We ran optB88-vdW on a neutral missing Ag atom in Ag2HgO4 [#88] (28-atom cell) and found that its net spin magnetization integrated over the cell is 3.001 μ_B and its maximum local spin moment is 0.424 μ_B.